formula; system; functional; remark; result
rutile stannic oxide; substitutional vanadium impurity at the Sn site, charge +1, atom: O with 1 V at 1.88 Å and 2 Sn at 2.14 to 2.15 Å, 1.9 Å from the defect; r²SCAN; -; "ground-state Bader charge of O -1.15 e; change in O Bader charge relative to the perfect crystal 0.14 e"
amorphous HfO2 between Pt(111) electrodes; "O atom (bonded to 3 Hf at 2.00 to 2.10 Å; 3.4 Å into the amorphous HfO2 from the electrode's outer plane) in a stack"; r²SCAN; "one small model of the interface; the stack has a lower, rebuilt form"; "Bader charge on O in the ground state -1.32 e; occupancy gain of the atom carrying the core hole (states within about ±1 eV of EF) 0.00"
bare Si(100), with buckled dimers (p(2×2)); "O atom (in C5MoO5; bonded to C; O-C 1.14 Å) of reacted Mo(CO)6 (split into C5MoO5 (on Si) and CO (on Si)), coverage 0.85 per nm²"; r2SCAN on r2SCAN+rVV10 geometries; "other products may be lower; less sure, as electrons probably drifted into a level that the hole pulls down"; "final-state Bader charge of O, including the core-hole charge -0.69 e; Bader electrons gained by the adsorbate upon core-hole creation (overestimates the charge transfer) 0.41"
OH-terminated amorphous HfO₂ (6.7 OH nm⁻²); "surface O atom (bonded to H and Hf, and to Mo of the adsorbate; accepting an H bond from O; 1.8 Å below the adsorbate-free surface's top heavy atom) beside the adsorbed product of the step O-H* + MoO2Cl2 → O-MoO2Cl* + HCl, coverage 0.84 per nm²"; r2SCAN on r2SCAN+rVV10 geometries; "one small patch, and a learned potential made the glass; the product may have lower forms"; "Bader charge on O in the ground state -1.28 e; final-state Bader charge of O, including the core-hole charge -0.84 e"
bare (110)-oriented tungsten surface; "O atom (bonded to H and C, and to W of the surface; donating an H bond to O) of intact adsorbed acetylacetone (enol), coverage 0.88 per nm²"; r2SCAN on r2SCAN+rVV10 geometries; -; "Bader charge on O in the ground state -1.19 e; final-state Bader charge of O, including the core-hole charge -1.00 e; Bader electrons gained by the adsorbate upon core-hole creation (overestimates the charge transfer) 0.68"
pristine (0001) facet of α-phase Al₂O₃; O atom (bonded to O and Al of the surface) of adsorbed atomic O, coverage 0.73 per nm²; r2SCAN on r2SCAN+rVV10 geometries; less sure, as electrons probably drifted into a level that the hole pulls down; "final-state Bader charge of O, including the core-hole charge -0.39 e; Bader electrons gained by the adsorbate upon core-hole creation (overestimates the charge transfer) 0.71"
zinc(II) oxide (ZnO); In_{Zn}-Sn_{Zn} complex, charge +1; r²SCAN; -; "q_Bader(O) for one atom 3.6 Å from the defect center -1.28 e; q_Bader(Zn) for one atom 3.6 Å from the defect center 1.27 e; q_Bader(O) for one atom 3.7 Å from the defect center -1.28 e; q_Bader(Zn) for one atom 3.7 Å from the defect center 1.26 e; q_Bader(Zn) for one atom 4.3 Å from the defect center 1.27 e"
Ir(111)-(2×2)-O (θ = 1/4, fcc sites); "surface O atom (bonded to Ir, and to B of the adsorbate; 0.8 Å above the adsorbate-free surface's top heavy atom) beside reacted B2H6 (split into B2H4 (on Ir and O) and 2 × H (on Ir)), coverage 0.98 per nm²"; r2SCAN on r2SCAN+rVV10 geometries; other products may be lower; "Bader charge on O in the ground state -1.25 e; final-state Bader charge of O, including the core-hole charge -0.83 e"
OH-terminated amorphous SiO₂ (4.1 OH nm⁻²); "O atom (in C4H11O3Si; bonded to H and Si; donating an H bond to O) of the adsorbed product of the step O-Si(OEt)3* + H2O → O-Si(OH)(OEt)2* + EtOH (earlier: Si(OEt)4 binds at O-H and loses OEt as EtOH), coverage 0.69 per nm²"; r2SCAN on r2SCAN+rVV10 geometries; "one small patch, and a learned potential made the glass; the surface is metastable, as it has a lower form; the product may have lower forms"; "Bader charge on O in the ground state -1.51 e; final-state Bader charge of O, including the core-hole charge -0.87 e; Bader electrons gained by the adsorbate upon core-hole creation (overestimates the charge transfer) 0.12"
bare NiSi(010), in the setting Pnma, whose b is the shortest axis; "O atom (bonded to C, and to Si of the surface; accepting an H bond from O) of intact adsorbed hexafluoroacetylacetone (enol), coverage 0.89 per nm²"; r2SCAN on r2SCAN+rVV10 geometries; "the thin slab distorts; the surface is metastable, as it has a lower form"; "Bader charge on O in the ground state -1.32 e; final-state Bader charge of O, including the core-hole charge -0.81 e; Bader electrons gained by the adsorbate upon core-hole creation (overestimates the charge transfer) 0.54"
TiN(111), with a full layer of O in the places of the next N, and H on one O in three; "surface O atom (bonded to 3 Ti; 0.1 Å below the surface's top heavy atom; one of 8 alike)"; r2SCAN on r2SCAN+rVV10 geometries; an idealized termination; "Bader charge on O in the ground state -1.21 e; final-state Bader charge of O, including the core-hole charge -0.80 e"
bare a-InGaZnO₄; "surface O atom (bonded to Ga, and to C of the adsorbate; 0.3 Å above the adsorbate-free surface's top heavy atom) beside intact adsorbed C2H4, coverage 0.86 per nm²"; r2SCAN on r2SCAN+rVV10 geometries; "one small patch, and a learned potential made the glass; a bond of the surface opens"; "Bader charge on O in the ground state -1.19 e; final-state Bader charge of O, including the core-hole charge -0.68 e"